Calculated properties

Hf3SiO8 (space group P-43m), Sb substituting for Si, 1 in 4 by HSE06 hybrid DFT → computed widest DOS gap near the Fermi level E<sub>F</sub> 3.305 eV, computed electronic gap between occupied and empty levels 1.335 eV, net spin magnetization integrated over the cell 1 μB, highest spin moment of any atom 0.209 μB